[r²SCAN+rVV10] adsorbate-free In₂O₃(111) in the bixbyite structure, S atom (in SH; bonded to H, and to 2 In of the surface) of reacted H2S (split into SH (on In) and H (on O)), areal coverage of 0.56 per square nanometer (remark: other products may be lower): bond length S-H = 1.34 Å, shortest bond length S-In (to the surface) = 2.68 Å, longest bond length S-In (to the surface) = 2.72 Å, height above the adsorbate-free surface's top heavy atom = 1.0 Å
[r²SCAN+rVV10] Ru(0001), with a full layer of H in fcc hollows, S atom (in a molecule with no bond to the surface; bonded to H and C) of intact adsorbed PhSH, coverage 0.99 per nm²: bond length S-H = 1.34 Å, bond length S-C = 1.76 Å, height above the adsorbate-free surface's top heavy atom = 3.6 Å